Calculated properties

According to vdW-DF-cx, MnS (Cmc21) has a calculated band gap of 1.17 eV.

At the WC level, Sr2ZrRuO6 (strontium zirconium ruthenium oxide) (C2/m) (-2.4% uniaxial strain parallel to [001]) shows a calculated band gap of 0.00 eV.

According to PBEsol, the Ru-Ir compound Ru6Ir (P-3m1) has a calculated band gap of 0.00 eV.

According to PBE0, ScInO3 (scandium indium oxide) (P6_3/mmc) has a calculated band gap of 4.28 eV.

At the AM05 level, HfNbCr2Al2C2 (P3m1) (at the lattice parameters of NbMoCr2Al2C2) shows a calculated band gap of 0.00 eV.

According to r2SCAN, antiperovskite Sc3BIn (Pm-3m) has a calculated band gap of 0.00 eV.

At the PBE+D3 level, zinc-blende BeSe (F-43m) shows a calculated band gap of 3.92 eV. In the lab, it shows a band gap of 4.3 eV (adamantine, 300 K).

According to PBEsol, In4Al2As3Sb3 (P3m1) (+1.6% uniaxial strain parallel to [11-20]) has a calculated band gap of 0.00 eV.

At the PBEsol level, IrPtSi2 (iridium platinum silicide) (P2_1/m) (biaxially strained by -0.75% in the (100) plane) shows a calculated band gap of 0.00 eV.

According to PBEsol, Pb2GeSe3 (P-3m1) (biaxially strained by -0.5% in the (10-10) plane) has a calculated band gap of 0.00 eV.

At the PW91 level, ZrTi3O8 (C222) (+0.8% biaxial strain in the (010) plane) shows a calculated band gap of 2.14 eV.

According to GW (G₀W₀@PBE), W2SSeTe2 (P3m1) (at 1 GPa) has a calculated band gap of 0.97 eV.

At the HSE06 level, TaNbC (P-3m1) (+0.75% biaxial strain in the (11-20) plane) shows a calculated band gap of 0.00 eV.

According to PBEsol, Y3Si2Br (P-3m1) has a calculated band gap of 0.00 eV.

At the HSE06 level, Bi2O3 (P-421c) shows a calculated band gap of 2.61 eV. In the lab, it shows a band gap of 2.58 eV (β, tetragonal).

At the HSE06@PBE level, Ge7Si (C2/m) (+0.5% biaxial strain in the (001) plane) shows a calculated band gap of 0.75 eV.